{"formula": "open-framework Si (Si24)", "sg": "Cmcm", "case": "uniaxial strain ε = +0.8% along [001]", "xc": "HSE06", "longest Si–X distance (X = first-shell neighbor) [Å]": 2.379, "average transverse strain [%]": -0.142}
{"formula": "TaNbNi2Si2", "sg": "Pmn21", "case": "at 12 GPa", "xc": "r²SCAN", "longest Si–X distance (X = first-shell neighbor) [Å]": 2.613, "ΔV/V [%]": -4.618}
{"formula": "VW2Si6", "sg": "Immm", "xc": "r²SCAN", "longest Si–X distance (X = first-shell neighbor) [Å]": 2.667}
{"formula": "Sn3Si3N8", "sg": "C2", "case": "+1% uniaxial strain along [001]", "xc": "HSE06", "longest Si–X distance (X = first-shell neighbor) [Å]": 1.803, "average transverse strain [%]": -0.367}
{"formula": "Ti3TaC2Si2", "sg": "Pmm2", "case": "pressurized to 6 GPa", "xc": "r²SCAN", "longest Si–X distance (X = first-shell neighbor) [Å]": 3.044, "ΔV/V [%]": -3.372}
{"formula": "SnSi4C3Ge2", "sg": "Imm2", "case": "(100) in-plane biaxial strain of +0.5%", "xc": "r2SCAN+rVV10", "longest Si–X distance (X = first-shell neighbor) [Å]": 1.916, "strain perpendicular to the (100) plane [%]": -0.194}
{"formula": "orthorhombic BaSiO3", "case": "(100) in-plane biaxial strain of -3.6%", "xc": "r²SCAN", "longest Si–X distance (X = first-shell neighbor) [Å]": 1.673, "strain perpendicular to the (100) plane [%]": 2.315}
{"formula": "HfTiSi4 (hafnium titanium silicide)", "sg": "F222", "case": "(001) in-plane biaxial strain of +2.4%", "xc": "r²SCAN", "longest Si–X distance (X = first-shell neighbor) [Å]": 3.328, "strain perpendicular to the (001) plane [%]": -0.812}
{"formula": "HgAg2SiS3Te", "sg": "Cm", "case": "(010) in-plane biaxial strain of +1%", "xc": "HSE06", "longest Si–X distance (X = first-shell neighbor) [Å]": 2.135, "strain perpendicular to the (010) plane [%]": -1.012}
{"formula": "W3MoSi8 (tungsten molybdenum silicide)", "sg": "Cmmm", "case": "(010) in-plane biaxial strain of +2.4%", "xc": "r²SCAN", "longest Si–X distance (X = first-shell neighbor) [Å]": 2.677, "strain perpendicular to the (010) plane [%]": -0.727}
{"formula": "CuAg3Hg2Si2S8", "sg": "P1", "case": "at 1 GPa", "xc": "HSE06", "longest Si–X distance (X = first-shell neighbor) [Å]": 2.145, "ΔV/V [%]": -1.595}
{"formula": "Sn9Ge3Si8", "sg": "C2", "case": "uniaxial strain ε = -1% along [001]", "xc": "r²SCAN", "longest Si–X distance (X = first-shell neighbor) [Å]": 2.611, "average transverse strain [%]": 0.290}
{"formula": "Si13C", "sg": "Imm2", "case": "pressurized to 20 GPa", "xc": "r²SCAN", "longest Si–X distance (X = first-shell neighbor) [Å]": 2.263, "ΔV/V [%]": -13.62}
{"formula": "X2-Y2SiO5", "sg": "C2/c", "case": "(010) in-plane biaxial strain of +0.5%", "xc": "r²SCAN", "longest Si–X distance (X = first-shell neighbor) [Å]": 1.647, "strain perpendicular to the (010) plane [%]": -0.221}
{"formula": "TiCoSi (titanium cobalt silicide)", "sg": "Pnma", "xc": "r²SCAN", "longest Si–X distance (X = first-shell neighbor) [Å]": 2.622}
{"formula": "Zr2FeSi2 (zirconium iron silicide)", "sg": "C2/m", "case": "uniaxial strain ε = -0.5% along [001]", "xc": "r²SCAN", "longest Si–X distance (X = first-shell neighbor) [Å]": 2.888, "average transverse strain [%]": 0.123}
{"formula": "ScRhCoSi2 (scandium rhodium cobalt silicide)", "sg": "C2", "case": "uniaxial strain ε = +0.5% along [100]", "xc": "r²SCAN", "longest Si–X distance (X = first-shell neighbor) [Å]": 2.375, "average transverse strain [%]": -0.114}
{"formula": "Si4CSn3", "sg": "Pmm2", "case": "(001) in-plane biaxial strain of -2%", "xc": "r²SCAN", "longest Si–X distance (X = first-shell neighbor) [Å]": 2.543, "strain perpendicular to the (001) plane [%]": 1.605}
{"formula": "Si3Ge4", "sg": "C2/m", "case": "pressurized to 1 GPa", "xc": "r²SCAN", "longest Si–X distance (X = first-shell neighbor) [Å]": 2.398, "ΔV/V [%]": -1.166}
{"formula": "Ge5Si7C4", "sg": "Pm", "case": "pressurized to 5 GPa", "xc": "r²SCAN", "longest Si–X distance (X = first-shell neighbor) [Å]": 2.350, "ΔV/V [%]": -3.896}
{"formula": "MgNa4Si2Se6", "sg": "C2", "case": "uniaxial strain ε = -3% along [100]", "xc": "HSE06", "longest Si–X distance (X = first-shell neighbor) [Å]": 2.298, "average transverse strain [%]": 0.747}
{"formula": "SnSi3O8", "sg": "Immm", "case": "uniaxial strain ε = -0.75% along [100]", "xc": "r²SCAN", "longest Si–X distance (X = first-shell neighbor) [Å]": 1.973, "average transverse strain [%]": 0.243}
{"formula": "Ti6Si2BC", "sg": "C2/m", "case": "(001) in-plane biaxial strain of +2%", "xc": "r²SCAN", "longest Si–X distance (X = first-shell neighbor) [Å]": 3.355, "strain perpendicular to the (001) plane [%]": -1.098}
{"formula": "Sn2Si4GeC", "sg": "Pm", "case": "pressurized to 6 GPa", "xc": "r²SCAN", "longest Si–X distance (X = first-shell neighbor) [Å]": 2.573, "ΔV/V [%]": -6.139}
{"formula": "Pd2Si5GeP4", "sg": "P1", "xc": "HSE06", "longest Si–X distance (X = first-shell neighbor) [Å]": 2.457}
{"formula": "Rb2Si2Se5", "sg": "C2/c", "case": "(001) in-plane biaxial strain of -1.2%", "xc": "r²SCAN", "longest Si–X distance (X = first-shell neighbor) [Å]": 2.319, "strain perpendicular to the (001) plane [%]": 0.616}
{"formula": "C2H12F6N2Si", "sg": "C2/c", "xc": "r2SCAN+D3(BJ)", "longest Si–X distance (X = first-shell neighbor) [Å]": 1.710}
{"formula": "Zn2SiO4-V", "case": "(001) in-plane biaxial strain of +3%", "xc": "HSE06", "longest Si–X distance (X = first-shell neighbor) [Å]": 1.718, "strain perpendicular to the (001) plane [%]": -3.441}
{"formula": "Mn4Sr2Si3Ge", "sg": "Amm2", "xc": "PBEsol", "longest Si–X distance (X = first-shell neighbor) [Å]": 2.356}
{"formula": "Ge6Si5C3", "sg": "Cm", "case": "-1% uniaxial strain along [001]", "xc": "r²SCAN", "longest Si–X distance (X = first-shell neighbor) [Å]": 2.345, "average transverse strain [%]": 0.265}
{"formula": "Re2Y2CSi2", "sg": "C2/m", "case": "pressurized to 9 GPa", "xc": "r²SCAN", "longest Si–X distance (X = first-shell neighbor) [Å]": 2.451, "ΔV/V [%]": -5.231}
{"formula": "MoTi4GeSi2", "sg": "Imm2", "case": "(001) in-plane biaxial strain of -1.2%", "xc": "r²SCAN", "longest Si–X distance (X = first-shell neighbor) [Å]": 2.895, "strain perpendicular to the (001) plane [%]": 1.307}